Simulation summary

Q: What does ωB97M-V//ωB97X-D3(BJ) give for the gas-phase dissociation InOBr → InO + Br (remark: not checked against measurements)?
A: The bond dissociation energy at 0 K is 2.54 eV.

Task: estimate the B2GP-PLYP-D3(BJ)//ωB97X-D3(BJ) result for the gas-phase dissociation MoO2Cl(NMe2) → MoOCl(NMe2) + O (remark: not checked against measurements; a ground state's spin is unsure).
Answer: bond dissociation energy at 0 K 6.89 eV

Task: estimate the ωB97M-V//ωB97X-D3(BJ) result for InO(OH) → InO + OH (gas phase) (remark: not checked against measurements).
Answer: bond dissociation energy at 0 K 2.87 eV

Q: What does B2GP-PLYP-D3(BJ)//ωB97X-D3(BJ) give for the gas-phase dissociation Re(NH2) → Re + NH2 (remark: not checked against measurements)?
A: The bond dissociation energy at 0 K is 2.66 eV.

Q: What does CCSD(T)//ωB97X-D3(BJ) give for GaH3(NH3) → GaH3 + NH3 (gas phase) (remark: not checked against measurements)?
A: The bond dissociation energy at 0 K is 0.83 eV.

Q: What does B2GP-PLYP-D3(BJ)//ωB97X-D3(BJ) give for the gas-phase dissociation BMe2(NH3) → BMe2 + NH3 (remark: not checked against measurements)?
A: The bond dissociation energy at 0 K is 0.76 eV.

Task: estimate the PBE0-D3(BJ)//ωB97X-D3(BJ) result for Cl atom loss from gaseous BCl2(NH3) to form BCl(NH3) (remark: not checked against measurements).
Answer: bond dissociation energy at 0 K 4.56 eV

Task: estimate the r2SCAN-D4//ωB97X-D3(BJ) result for the gas-phase dissociation ZnMe(nBu) → Zn(nBu) + CH3 (remark: not checked against measurements).
Answer: bond dissociation energy at 0 K 2.89 eV

Q: What does PBE0-D3(BJ)//ωB97X-D3(BJ) give for Br atom loss from gaseous RuCl3Br to form RuCl3 (remark: not checked against measurements; a ground state's spin is unsure)?
A: The bond dissociation energy at 0 K is 1.98 eV.

Task: estimate the CCSD(T)//ωB97X-D3(BJ) result for Si(SiH3)Cl → SiCl + SiH3 (gas phase) (remark: not checked against measurements).
Answer: bond dissociation energy at 0 K 2.42 eV

Q: What does B2GP-PLYP-D3(BJ)//ωB97X-D3(BJ) give for Br atom loss from gaseous IrOBr to form IrO (remark: not checked against measurements; a ground state's spin is unsure)?
A: The bond dissociation energy at 0 K is 3.70 eV.

Task: estimate the CCSD(T)//ωB97X-D3(BJ) result for SiF(OSiH3) → SiF + SiH3O (gas phase) (remark: not checked against measurements).
Answer: bond dissociation energy at 0 K 5.74 eV

Q: What does r2SCAN-D4//ωB97X-D3(BJ) give for the gas-phase dissociation Mo(NtBu)Me2 → MoMe2 + NtBu (remark: not checked against measurements)?
A: The bond dissociation energy at 0 K is 4.34 eV.

Q: What does ωB97M-V//ωB97X-D3(BJ) give for the gas-phase dissociation RhCp(CO)(PH3) → RhCp(PH3) + CO (remark: not checked against measurements; a ground state's spin is unsure)?
A: The bond dissociation energy at 0 K is 2.20 eV.

Task: estimate the ωB97M-V//ωB97X-D3(BJ) result for Cl atom loss from gaseous InCl2(NC4H8) to form InCl(NC4H8) (ligand: pyrrolidino) (remark: not checked against measurements).
Answer: bond dissociation energy at 0 K 3.64 eV

Task: estimate the PBE0-D3(BJ)//ωB97X-D3(BJ) result for the gas-phase dissociation SnF2(NH2) → SnF2 + NH2 (remark: not checked against measurements).
Answer: bond dissociation energy at 0 K 1.08 eV

Task: estimate the CCSD(T)//ωB97X-D3(BJ) result for V(SiH3)Cl3 → VCl3 + SiH3 (gas phase) (remark: not checked against measurements; some of this molecule's thresholds have a large triples correction).
Answer: bond dissociation energy at 0 K 1.55 eV

Q: What does ωB97M-V//ωB97X-D3(BJ) give for the gas-phase dissociation InHMeCl → InHMe + Cl (remark: not checked against measurements)?
A: The bond dissociation energy at 0 K is 4.29 eV.

Task: estimate the CCSD(T)//ωB97X-D3(BJ) result for H atom loss from gaseous (CF3)2CHOH to form CF3CH(O)CF3 (parent molecule: hexafluoroisopropanol) (remark: not checked against measurements).
Answer: bond dissociation energy at 0 K 4.71 eV

Q: What does CCSD(T)//ωB97X-D3(BJ) give for the gas-phase dissociation TiCp(OH) → TiCp + OH (remark: not checked against measurements; a ground state's spin is unsure)?
A: The bond dissociation energy at 0 K is 5.62 eV.

Task: estimate the ωB97M-V//ωB97X-D3(BJ) result for H atom loss from gaseous AlH3(C2H4) to form AlH2(C2H4) (remark: not checked against measurements).
Answer: bond dissociation energy at 0 K 2.86 eV

Q: What does PBE0-D3(BJ)//ωB97X-D3(BJ) give for the gas-phase dissociation GaH2(NEt2) → GaH2 + NEt2 (remark: not checked against measurements)?
A: The bond dissociation energy at 0 K is 3.24 eV.

Q: What does CCSD(T)//ωB97X-D3(BJ) give for F atom loss from gaseous CuF(OH) to form Cu(OH) (remark: not checked against measurements)?
A: The bond dissociation energy at 0 K is 3.81 eV.

Q: What does CCSD(T)//ωB97X-D3(BJ) give for H atom loss from gaseous GeH2(C2H4) to form GeH(C2H4) (remark: not checked against measurements)?
A: The bond dissociation energy at 0 K is 2.93 eV.